Computed values

the dissociation of adsorbed CH3NCH2 into adsorbed CH3NCH and H on Cu(111) was studied in harmonic transition-state theory on r2SCAN+rVV10//rev-vdW-DF2 (remark: the same calculation in rev-vdW-DF2 missed its lab check on barriers), where its log10 of the rate constant of the forward reaction in s⁻¹ at 200 °C equals 3.8, its log10 of the rate constant of the forward reaction in s⁻¹ at 300 °C equals 5.4, its log10 of the rate constant of the forward reaction in s⁻¹ at 400 °C equals 6.4, its log₁₀(k_−1/s⁻¹), reverse step, per site with θ = 1 for each reacting adsorbate, T = 300 °C equals 6.0 and its log10 of the reaction probability per incident gas molecule at 300 °C equals -3.0.
SiH2(CH3)2* dissociation into SiH2CH3* and CH3* on Co(0001) was studied in harmonic transition-state theory on rev-vdW-DF2 (remark: this method missed its lab check on barriers; the path may rise further; it probably has a faster way to split; only an estimate, as no saddle converged; further bonds break past the saddle), where its log10 of the rate constant of the forward reaction in s⁻¹ at 200 °C equals 11.5, its log10 of the rate constant of the forward reaction in s⁻¹ at 300 °C equals 11.6, its log10 of the rate constant of the forward reaction in s⁻¹ at 400 °C equals 11.7, its log₁₀(k_−1/s⁻¹), reverse step, per site with θ = 1 for each reacting adsorbate, T = 300 °C equals -1.1 and its log10 of the reaction probability per incident gas molecule at 300 °C equals -1.1.
Within harmonic transition-state theory on RPBE//rev-vdW-DF2, the dissociation of adsorbed CNH2 into adsorbed CNH and H on Ru(0001) is found to have a log10 of the rate constant of the forward reaction in s⁻¹ at 200 °C of 2.6, a log10 of the rate constant of the forward reaction in s⁻¹ at 300 °C of 4.6, a log10 of the rate constant of the forward reaction in s⁻¹ at 400 °C of 5.9 and a log₁₀(k_−1/s⁻¹), reverse step, per site with θ = 1 for each reacting adsorbate, T = 300 °C of 4.5.
the reaction Ta(cyclo[CCHCHCHCH])(Cp)* → Ta(Cp)* + cyclo[CCHCHCHCH]* on Si-terminated TaSi2(10-12) was studied in harmonic transition-state theory on optB88-vdW//rev-vdW-DF2 (remark: the same calculation in rev-vdW-DF2 missed its lab check on barriers), where its log10 of the rate constant of the forward reaction in s⁻¹ at 200 °C equals 4.7, its log10 of the rate constant of the forward reaction in s⁻¹ at 300 °C equals 6.2, its log10 of the rate constant of the forward reaction in s⁻¹ at 400 °C equals 7.3 and its log₁₀(k_−1/s⁻¹), reverse step, per site with θ = 1 for each reacting adsorbate, T = 300 °C equals 2.1.
SiF* + H* → HF* + Si* on the Si-terminated IrSi(011) surface (b < a < c) was studied in harmonic transition-state theory on RPBE//rev-vdW-DF2, where its log10 of the site-normalized forward rate constant in s⁻¹ at unit coverages, 200 °C equals -7.7, its log10 of the site-normalized forward rate constant in s⁻¹ at unit coverages, 300 °C equals -4.1, its log10 of the site-normalized forward rate constant in s⁻¹ at unit coverages, 400 °C equals -1.6 and its log₁₀(k_−1/s⁻¹), reverse step, per site with θ = 1 for each reacting adsorbate, T = 300 °C equals 7.0.
the reaction Mo((CH3)3CN)2(N(CH3)2)* → Mo((CH3)3CN)2* + N(CH3)2* on Mo(110) was studied in harmonic transition-state theory on optB88-vdW//rev-vdW-DF2 (remark: the same calculation in rev-vdW-DF2 missed its lab check on barriers), where its log10 of the rate constant of the forward reaction in s⁻¹ at 200 °C equals 8.6, its log10 of the rate constant of the forward reaction in s⁻¹ at 300 °C equals 9.3 and its log10 of the rate constant of the forward reaction in s⁻¹ at 400 °C equals 9.9.
the reaction CO2* → CO* + O* on Al/Ni-terminated NiAl(110) precovered with 4.3 CO per nm² (0.94 nm² cell) was studied in harmonic transition-state theory on optB88-vdW//rev-vdW-DF2 (remark: the same calculation in rev-vdW-DF2 missed its lab check on clean surfaces' barriers; the saddle is mainly another motion than the bond's breaking), where its log10 of the rate constant of the forward reaction in s⁻¹ at 200 °C equals 7.8, its log10 of the rate constant of the forward reaction in s⁻¹ at 300 °C equals 8.7, its log10 of the rate constant of the forward reaction in s⁻¹ at 400 °C equals 9.3 and its log₁₀(k_−1/s⁻¹), reverse step, per site with θ = 1 for each reacting adsorbate, T = 300 °C equals -0.8.
Within harmonic transition-state theory on optB88-vdW//rev-vdW-DF2, the decomposition of adsorbed SiHOCH(CH2N(CH3)2)(CH3) to adsorbed SiOCH(CH2N(CH3)2)(CH3) and adsorbed H over Ni(111) (remark: the same calculation in rev-vdW-DF2 missed its lab check on barriers) is found to have a log10 of the rate constant of the forward reaction in s⁻¹ at 200 °C of 12.8, a log10 of the rate constant of the forward reaction in s⁻¹ at 300 °C of 12.9, a log10 of the rate constant of the forward reaction in s⁻¹ at 400 °C of 13.0 and a log₁₀(k_−1/s⁻¹), reverse step, per site with θ = 1 for each reacting adsorbate, T = 300 °C of 9.6.
Within harmonic transition-state theory on r2SCAN+rVV10//rev-vdW-DF2, the reaction Rh(acac)(cod)* → Rh(acac)* + cod* on Rh(111) precovered with 10.2 Si per nm² (1.57 nm² cell, acac: acetylacetonate, cod: 1,5-cyclooctadiene) (remark: the same calculation in rev-vdW-DF2 missed its lab check on clean surfaces' barriers; a bond is so stretched that an adsorbate may be little more than its pieces; an adsorbed state may be short-lived; the barrier may be far too high, as the path may not begin at the reactant's lowest pose; the surface itself rearranges; only an estimate, as no saddle converged; the slab's lower magnetic state isn't used; may be too fast, as any rise to the separated fragments isn't counted) is found to have a log10 of the rate constant of the forward reaction in s⁻¹ at 200 °C of -5.6, a log10 of the rate constant of the forward reaction in s⁻¹ at 300 °C of -2.2 and a log10 of the rate constant of the forward reaction in s⁻¹ at 400 °C of 0.1.
transfer of one I atom from adsorbed cyclo[C(CH2CH3)(SiI2)CHCHCHCH] to the surface, giving cyclo[C(CH2CH3)(SiI)CHCHCHCH]*, on the silicon-terminated (111) facet of CoSi2 was studied in harmonic transition-state theory on optB88-vdW//rev-vdW-DF2 (remark: the same calculation in rev-vdW-DF2 missed its lab check on barriers; the saddle has no imaginary mode on a rigid slab), where its log10 of the rate constant of the forward reaction in s⁻¹ at 200 °C equals 12.2, its log10 of the rate constant of the forward reaction in s⁻¹ at 300 °C equals 12.2, its log10 of the rate constant of the forward reaction in s⁻¹ at 400 °C equals 12.3 and its log₁₀(k_−1/s⁻¹), reverse step, per site with θ = 1 for each reacting adsorbate, T = 300 °C equals 7.7.
Within harmonic transition-state theory on r2SCAN+rVV10//rev-vdW-DF2, the reaction Me-amd* → CH3NC(CH3)NCH2* + H* on Al-terminated RuAl(100) (Me-amd: N,N'-dimethylacetamidinate) (remark: the same calculation in rev-vdW-DF2 missed its lab check on barriers) is found to have a log10 of the rate constant of the forward reaction in s⁻¹ at 200 °C of -3.6, a log10 of the rate constant of the forward reaction in s⁻¹ at 300 °C of -0.9, a log10 of the rate constant of the forward reaction in s⁻¹ at 400 °C of 1.1 and a log₁₀(k_−1/s⁻¹), reverse step, per site with θ = 1 for each reacting adsorbate, T = 300 °C of 4.6.
Within harmonic transition-state theory on RPBE//rev-vdW-DF2, the reaction Ti(N(CH3)2)2Cl* + Al(CH3)2Cl2* → Ti(N(CH3)2)2(CH3)Cl* + Al(CH3)Cl2* on Al-terminated Al3Ti(110) (remark: only an estimate, as no saddle converged) is found to have a log10 of the site-normalized forward rate constant in s⁻¹ at unit coverages, 200 °C of -6.5, a log10 of the site-normalized forward rate constant in s⁻¹ at unit coverages, 300 °C of -3.4, a log10 of the site-normalized forward rate constant in s⁻¹ at unit coverages, 400 °C of -1.3 and a log₁₀(k_−1/s⁻¹), reverse step, per site with θ = 1 for each reacting adsorbate, T = 300 °C of 2.1.
Within harmonic transition-state theory on rev-vdW-DF2, the reaction AlH(hfac)* → Al(hfac)* + H* on Al-terminated θ-CuAl2(001) (hfac: hexafluoroacetylacetonate) (remark: this method missed its lab check on barriers; the saddle has no imaginary mode on a rigid slab) is found to have a log10 of the rate constant of the forward reaction in s⁻¹ at 200 °C of 2.4, a log10 of the rate constant of the forward reaction in s⁻¹ at 300 °C of 4.3, a log10 of the rate constant of the forward reaction in s⁻¹ at 400 °C of 5.6 and a log₁₀(k_−1/s⁻¹), reverse step, per site with θ = 1 for each reacting adsorbate, T = 300 °C of 10.0.
Within harmonic transition-state theory on optB88-vdW//rev-vdW-DF2, *CH3CH2CH2CH → *CH3CH2CH2C + *H on the Co/Si-terminated CoSi(100) facet (remark: the same calculation in rev-vdW-DF2 missed its lab check on barriers) is found to have a log10 of the rate constant of the forward reaction in s⁻¹ at 200 °C of 6.9, a log10 of the rate constant of the forward reaction in s⁻¹ at 300 °C of 8.0, a log10 of the rate constant of the forward reaction in s⁻¹ at 400 °C of 8.8 and a log₁₀(k_−1/s⁻¹), reverse step, per site with θ = 1 for each reacting adsorbate, T = 300 °C of 9.3.
Within harmonic transition-state theory on RPBE//rev-vdW-DF2, CH2NH(ads) → CHNH(ads) + H(ads) on tetragonal MoSi2(110) (Mo/Si termination) is found to have a log10 of the rate constant of the forward reaction in s⁻¹ at 200 °C of 7.4, a log10 of the rate constant of the forward reaction in s⁻¹ at 300 °C of 8.5, a log10 of the rate constant of the forward reaction in s⁻¹ at 400 °C of 9.2, a log₁₀(k_−1/s⁻¹), reverse step, per site with θ = 1 for each reacting adsorbate, T = 300 °C of 6.9 and a log10 of the reaction probability per incident gas molecule at 300 °C of -0.1.
Within harmonic transition-state theory on r2SCAN+rVV10//rev-vdW-DF2, Al(CH3)3Br* → Al(CH3)2Br* + CH3* on Al-terminated γ-TiAl(110) (remark: the same calculation in rev-vdW-DF2 missed its lab check on barriers; the slab's lower magnetic state isn't used) is found to have a log10 of the rate constant of the forward reaction in s⁻¹ at 200 °C of 4.8, a log10 of the rate constant of the forward reaction in s⁻¹ at 300 °C of 6.0, a log10 of the rate constant of the forward reaction in s⁻¹ at 400 °C of 6.8 and a log₁₀(k_−1/s⁻¹), reverse step, per site with θ = 1 for each reacting adsorbate, T = 300 °C of 1.1.
Within harmonic transition-state theory on RPBE//rev-vdW-DF2, CH3O(ads) → CH3(ads) + O(ads) on ε-TaN(10-11) (N termination) is found to have a log10 of the rate constant of the forward reaction in s⁻¹ at 200 °C of 1.1, a log10 of the rate constant of the forward reaction in s⁻¹ at 300 °C of 3.2, a log10 of the rate constant of the forward reaction in s⁻¹ at 400 °C of 4.6 and a log₁₀(k_−1/s⁻¹), reverse step, per site with θ = 1 for each reacting adsorbate, T = 300 °C of -11.7.
Within harmonic transition-state theory on RPBE//rev-vdW-DF2, the dissociation of adsorbed WBr5 into adsorbed WBr4 and Br on W(110) (remark: it probably has a faster way to split; further bonds break past the saddle) is found to have a log10 of the rate constant of the forward reaction in s⁻¹ at 200 °C of 11.8, a log10 of the rate constant of the forward reaction in s⁻¹ at 300 °C of 11.9, a log10 of the rate constant of the forward reaction in s⁻¹ at 400 °C of 12.0, a log₁₀(k_−1/s⁻¹), reverse step, per site with θ = 1 for each reacting adsorbate, T = 300 °C of 2.9 and a log10 of the reaction probability per incident gas molecule at 300 °C of 0.0.
the dissociation step *SiH2CH2CHCH2 → *CH2CHCH2 + *SiH2 on the (111) facet of NiSi terminated by both Ni and Si was studied in harmonic transition-state theory on optB88-vdW//rev-vdW-DF2 (remark: the same calculation in rev-vdW-DF2 missed its lab check on barriers), where its log10 of the rate constant of the forward reaction in s⁻¹ at 200 °C equals 1.4, its log10 of the rate constant of the forward reaction in s⁻¹ at 300 °C equals 3.3, its log10 of the rate constant of the forward reaction in s⁻¹ at 400 °C equals 4.6 and its log₁₀(k_−1/s⁻¹), reverse step, per site with θ = 1 for each reacting adsorbate, T = 300 °C equals -1.0.
the reaction CH2CHC* → CHCHC* + H* on Si/Ti-terminated C54-TiSi2(131) (axes a < b < c) was studied in harmonic transition-state theory on optB88-vdW//rev-vdW-DF2 (remark: the same calculation in rev-vdW-DF2 missed its lab check on barriers; the barrier may be too low, as DFT didn't follow the whole path), where its log10 of the rate constant of the forward reaction in s⁻¹ at 200 °C equals 2.4, its log10 of the rate constant of the forward reaction in s⁻¹ at 300 °C equals 4.1, its log10 of the rate constant of the forward reaction in s⁻¹ at 400 °C equals 5.4 and its log₁₀(k_−1/s⁻¹), reverse step, per site with θ = 1 for each reacting adsorbate, T = 300 °C equals 5.8.
Within harmonic transition-state theory on rev-vdW-DF2, the reaction AlBrCl2* → AlCl2* + Br* on Al-terminated Al3Ta(110) (remark: this method missed its lab check on barriers) is found to have a log10 of the rate constant of the forward reaction in s⁻¹ at 200 °C of 7.9, a log10 of the rate constant of the forward reaction in s⁻¹ at 300 °C of 8.8, a log10 of the rate constant of the forward reaction in s⁻¹ at 400 °C of 9.4, a log₁₀(k_−1/s⁻¹), reverse step, per site with θ = 1 for each reacting adsorbate, T = 300 °C of 11.5 and a log10 of the reaction probability per incident gas molecule at 300 °C of 0.0.
the reaction Sc(Cp)* → Sc(cyclo[CCHCHCHCH])* + H* on Al/Sc-terminated Al3Sc(111) was studied in harmonic transition-state theory on RPBE//rev-vdW-DF2, where its log10 of the rate constant of the forward reaction in s⁻¹ at 200 °C equals -0.2, its log10 of the rate constant of the forward reaction in s⁻¹ at 300 °C equals 2.0, its log10 of the rate constant of the forward reaction in s⁻¹ at 400 °C equals 3.6 and its log₁₀(k_−1/s⁻¹), reverse step, per site with θ = 1 for each reacting adsorbate, T = 300 °C equals 6.2.
the reaction Pt(acac)* → Pt(CH3C(O)CHC(CH2)O)* + H* on Pt(111) (acac: acetylacetonate) was studied in harmonic transition-state theory on r2SCAN+rVV10//rev-vdW-DF2 (remark: the same calculation in rev-vdW-DF2 missed its lab check on barriers), where its log10 of the rate constant of the forward reaction in s⁻¹ at 200 °C equals 6.8, its log10 of the rate constant of the forward reaction in s⁻¹ at 300 °C equals 7.6, its log10 of the rate constant of the forward reaction in s⁻¹ at 400 °C equals 8.1 and its log₁₀(k_−1/s⁻¹), reverse step, per site with θ = 1 for each reacting adsorbate, T = 300 °C equals 3.2.
Within harmonic transition-state theory on optB88-vdW//rev-vdW-DF2, *CH3CCH → *CH3CC + *H on NbSi2(10-12) (Si-terminated) (remark: the same calculation in rev-vdW-DF2 missed its lab check on barriers) is found to have a log10 of the rate constant of the forward reaction in s⁻¹ at 200 °C of 1.2, a log10 of the rate constant of the forward reaction in s⁻¹ at 300 °C of 3.3, a log10 of the rate constant of the forward reaction in s⁻¹ at 400 °C of 4.7, a log₁₀(k_−1/s⁻¹), reverse step, per site with θ = 1 for each reacting adsorbate, T = 300 °C of 1.5 and a log10 of the reaction probability per incident gas molecule at 300 °C of 0.0.
the reaction H2* + I* → HI* + H* on Si-terminated Mo3Si(110) was studied in harmonic transition-state theory on optB88-vdW//rev-vdW-DF2 (remark: the same calculation in rev-vdW-DF2 missed its lab check on barriers), where its log10 of the site-normalized forward rate constant in s⁻¹ at unit coverages, 200 °C equals 0.6, its log10 of the site-normalized forward rate constant in s⁻¹ at unit coverages, 300 °C equals 2.9, its log10 of the site-normalized forward rate constant in s⁻¹ at unit coverages, 400 °C equals 4.5 and its log₁₀(k_−1/s⁻¹), reverse step, per site with θ = 1 for each reacting adsorbate, T = 300 °C equals 13.1.
cyclo[CH2CH2CH2CH2CH2]* → cyclo[CH2CH2CH2CH2CH]* + H* on Al/Rh-terminated RhAl(110) was studied in harmonic transition-state theory on rev-vdW-DF2 (remark: this method missed its lab check on barriers), where its log10 of the rate constant of the forward reaction in s⁻¹ at 200 °C equals 4.6, its log10 of the rate constant of the forward reaction in s⁻¹ at 300 °C equals 6.1, its log10 of the rate constant of the forward reaction in s⁻¹ at 400 °C equals 7.1, its log₁₀(k_−1/s⁻¹), reverse step, per site with θ = 1 for each reacting adsorbate, T = 300 °C equals 9.3 and its log10 of the reaction probability per incident gas molecule at 300 °C equals -5.1.
CH3OH* → CH2OH* + H* on Ir(111) precovered with 3.9 F/nm² (1.03 nm² cell) was studied in harmonic transition-state theory on r2SCAN+rVV10//rev-vdW-DF2 (remark: the same calculation in rev-vdW-DF2 missed its lab check on clean surfaces' barriers), where its log10 of the rate constant of the forward reaction in s⁻¹ at 200 °C equals 6.0, its log10 of the rate constant of the forward reaction in s⁻¹ at 300 °C equals 7.1, its log10 of the rate constant of the forward reaction in s⁻¹ at 400 °C equals 7.9 and its log₁₀(k_−1/s⁻¹), reverse step, per site with θ = 1 for each reacting adsorbate, T = 300 °C equals 5.7.
dissociation of adsorbed CHNH2 into adsorbed CNH2 and an adsorbed H atom on Si-terminated PtSi(011) (axes b < a < c) was studied in harmonic transition-state theory on rev-vdW-DF2 (remark: this method missed its lab check on barriers), where its log10 of the rate constant of the forward reaction in s⁻¹ at 200 °C equals -3.3, its log10 of the rate constant of the forward reaction in s⁻¹ at 300 °C equals -0.5 and its log10 of the rate constant of the forward reaction in s⁻¹ at 400 °C equals 1.5.
Within harmonic transition-state theory on rev-vdW-DF2, the reaction RuCl(CO)2* → Ru(CO)2* + Cl* on Ru/Si-terminated CsCl-type RuSi(110) (remark: this method missed its lab check on barriers; the saddle is mainly another motion than the bond's breaking) is found to have a log10 of the rate constant of the forward reaction in s⁻¹ at 200 °C of 9.3, a log10 of the rate constant of the forward reaction in s⁻¹ at 300 °C of 9.9, a log10 of the rate constant of the forward reaction in s⁻¹ at 400 °C of 10.4 and a log₁₀(k_−1/s⁻¹), reverse step, per site with θ = 1 for each reacting adsorbate, T = 300 °C of 12.0.
Within harmonic transition-state theory on optB88-vdW//rev-vdW-DF2, the reaction Mo(NH3)(PF3)2* → Mo(NH2)(PF3)2* + H* on Mo/N-terminated β-Mo2N(001) (remark: the same calculation in rev-vdW-DF2 missed its lab check on barriers) is found to have a log10 of the rate constant of the forward reaction in s⁻¹ at 200 °C of 4.4, a log10 of the rate constant of the forward reaction in s⁻¹ at 300 °C of 5.9, a log10 of the rate constant of the forward reaction in s⁻¹ at 400 °C of 6.9 and a log₁₀(k_−1/s⁻¹), reverse step, per site with θ = 1 for each reacting adsorbate, T = 300 °C of 0.2.
Within harmonic transition-state theory on r2SCAN+rVV10//rev-vdW-DF2, *C2H2 → *CHC + *H on the Hf/N-terminated HfN(100) facet (remark: the same calculation in rev-vdW-DF2 missed its lab check on barriers; the program warned about an electronic state) is found to have a log10 of the rate constant of the forward reaction in s⁻¹ at 200 °C of 4.3, a log10 of the rate constant of the forward reaction in s⁻¹ at 300 °C of 5.8, a log10 of the rate constant of the forward reaction in s⁻¹ at 400 °C of 6.9 and a log₁₀(k_−1/s⁻¹), reverse step, per site with θ = 1 for each reacting adsorbate, T = 300 °C of 3.9.